Calculated properties

With revPBE, we obtain for cesium titanium bromide (CsTiBr3) in P63/mmc, No. 194 (uniaxial [1-100] strain of +2%) a magnetization M of 0.3 Bohr magnetons per atom.